DFT results

According to SevenNet-l3i5+D3(BJ) (machine-learned potential), ordered AgIn$_{0.5}$Ga$_{0.5}$Te$_{2}$ (I$\bar{4}$) has an E$_{mix}$ (ref. AgInTe$_{2}$ and AgGaTe$_{2}$, both I$\bar{4}$2d) of 1.265 meV per atom.